formula & symmetry & case & method & remark & result \\
\hline
C replacing O, plus added H, near the interface of an amorphous Al$_2$O$_3$ layer on amorphous InGaZnO$_4$ & - & 1.2 Å into the amorphous InGaZnO4 from interface 1 & r2SCAN meta-GGA & one site in one model; includes a wider rearrangement of the stack; an unsure charge correction; its depth differs with its charge; the passivant doesn't stay bonded at the defect; not checked against measurements & defect passivation energy, H$_2$ molecule reference, mid-gap Fermi level of amorphous InGaZnO$_4$ (negative = energy released) -1.03 eV \\
saddle point for the gas-phase MoOCl$_3$ + SiH$_2$Cl$_2$ → MoH(O)Cl$_2$ + SiHCl$_3$ ligand-exchange reaction & - & doublet path & ωB97X-D3(BJ) & - & bond-forming Si···Cl distance 2.35 angstrom; forming-bond Si-Cl Mayer BO 0.63 \\
bare Al(111) surface & - & C atom (in C12H10Co2O6; bonded to C, O and Co, and to Al of the surface; one of 2 alike) of reacted dicobalt hexacarbonyl tert-butylacetylene (rearranged), coverage 0.91 per nm² & r2SCAN+rVV10 & other products may be lower & C–C bond length 1.36 angstrom; r(C-O) 1.40 angstrom; r(C-Co) 1.97 angstrom; length of the C-Al bond to the substrate 2.12 angstrom; z coordinate relative to the highest non-hydrogen atom of the slab without adsorbate 2.1 angstrom \\
α-quartz GeO$_2$ & - & Y$_{Ge}$, charge +2, spin 3/2, about C1 symmetry, nucleus: O with 2 Ge at 1.75 Å, 5.13 Å from the atom with the most spin & HSE06 hybrid DFT & a lower, rearranged state exists; a state with opposed spins is lower; the ground state is unsure & ¹⁷O principal hyperfine coupling constant (smallest in magnitude) 0.86 MHz; ¹⁷O HFC principal value A$_{ii}$ (second largest in magnitude) 0.91 MHz; largest-magnitude principal value of the ¹⁷O hyperfine tensor -6.52 MHz; core-polarisation term of the isotropic ¹⁷O HFCC 2.00 MHz \\
loss of one H atom from adsorbed N(CH$_3$)$_2$ to the surface, forming CH$_3$NCH$_2$* and H*, on Si-terminated Mo$_5$Si$_3$(110) & - & - & rev-vdW-DF2 & this method missed its lab check & activation barrier relative to the adsorbed reactant 1.46 eV \\
hydroxylated monoclinic HfO$_2$($\bar{1}$11), with 2.3 terminal OH and 2.3 bridging OH per nm² & - & reaction O-H* + SiH3Cl → O-SiH3* + HCl (first ligand exchange), 1.31 nm² cell & r2SCAN+rVV10 & this method missed its lab check on barriers; a higher saddle may lie on the way; a lower path may exist; other bonds change too & ΔE‡ relative to the adsorbed reactants 1.50 eV; barrier height measured from the separated reactants 0.04 eV; reverse barrier from an intermediate 1.92 eV; overall kinetic barrier (largest E$_{later}$ − E$_{earlier}$ over all pairs of states, counting desorption) 1.71 eV \\
unsupported 6-cation-layer Hf$_{0.5}$Zr$_{0.5}$O$_2$ ($\bar{1}$11) slab cleaved from the monoclinic P21/c phase & - & Hf and Zr in alternate planes, bare, doped with 2 Ga for Hf and 1 O vacancy per 44 Å² cell, dopants in the middle layers & PBEsol on r2SCAN+rVV10 geometries & not checked against measurements & doping energy per Ga atom, β-Ga$_2$O$_3$ source and m-HfO$_2$ sink 1.217 eV per Ga; vacuum-level step change abs(ΔE$_{vac}$(doped) − ΔE$_{vac}$(undoped)) 0.12 eV \\
α-cristobalite SiO2(101) with 4.9 single silanols per nm² & - & band of the C-H stretch of CH bonded to two C and Hf (5 modes per cell) at the reacting site before the step O-Hf(C5H5)(NMe2)(OH)* + H2O → O-Hf(C5H5)(OH)2* + HNMe2 (earlier: HfCp(NMe2)3 binds at O-H and loses NMe2 as HNMe2, then H2O replaces the grafted group's NMe2 with OH, releasing HNMe2), 1.6 nm² cell & r2SCAN+rVV10 & - & average length of the stretching bonds 1.082 angstrom; Cartesian force constant of the bonded pair projected onto the bond axis 33.6 eV/Å² \\
hydroxylated m-ZrO$_2$($\bar{1}$11) (4.5 bridging OH nm⁻²) & - & reaction O-H* + AlMe2(OiPr) → O-AlMe(OiPr)* + CH4 (first ligand exchange), 1.33 nm² cell & HSE06-D3(BJ)//r2SCAN+rVV10 & not checked against measurements; includes a rearrangement of the surface & reactant E$_{ad}$ (negative for exothermic adsorption) -3.40 eV \\
aqueous [Y(C$_3$H$_2$O$_4$)$_2$(H$_2$O)$_5$]⁻ ion & - & square antiprismatic, singlet, ligand bound by 3 carboxyl O; ligand, in any protonation state: malonate & B3LYP-D4/C-PCM with no outer waters & - & highest harmonic frequency 3834 cm^-1 \\
NbSi2 & P6222 & dissolved Mn, rich limits set by the pure elements or spontaneous vacancies, ignoring other compounds & optB86b-vdW on r2SCAN geometries & not checked against measurements & Q$_{int}$ (equilibrium, Nb-rich, from the most stable site) 2.99 eV; Q$_{int}$ (equilibrium, Si-rich, from the most stable site) 3.75 eV \\
4H-SiC & P63mc & B on C's site next to Cl on C's site, in its lowest form at each charge & r2SCAN meta-GGA & not checked against measurements & lowest principal value of the defect elastic dipole, q = +2, Fermi energy at the valence-band maximum (expansion positive) 14.5 eV; intermediate principal value of the elastic dipole tensor (positive = expansive) for charge state +2, Fermi level at the VBM 25.4 eV; highest principal component of the elastic dipole tensor, P$_{max}$ (charge state +2, Fermi level at the valence band maximum, positive for expansion of the host) 25.7 eV \\